Simulation summary

1. ordered Hf0.5Zr0.5Ge in #166: r²SCAN density of states N(E) averaged over approximately EF ± 0.2 eV 0.216 states/eV per atom, mean magnitude of the group velocity on the Fermi surface 5.519 10⁵ m/s, free-carrier plasma energy averaged over all directions 2.785 eV, in-plane Drude plasma frequency 2.777 eV, Drude plasma energy ħω_p along the c axis 2.800 eV, orientation-averaged ρλ product 37.20 10⁻¹⁶ Ω m²
2. Cu5AgPt2 in #123: r2SCAN+SOC density of states N(E) averaged over approximately EF ± 0.2 eV 0.387 states/eV per atom
3. Ru2WNbTa2 in #65: HSE density of states N(E) averaged over approximately EF ± 0.2 eV 0.383 states/eV per atom, Hill shear modulus 131.1 GPa, modulus of elasticity (Hill average) 339.0 GPa, ν_VRH 0.293, polycrystalline longitudinal elastic wave velocity vl 5.536 km s⁻¹, aggregate shear-wave velocity VS 2.997 km s⁻¹
4. ZnMgSr2N in #123: vdW-DF3-opt2 density of states N(E) averaged over approximately EF ± 0.2 eV 0.673 states/eV per atom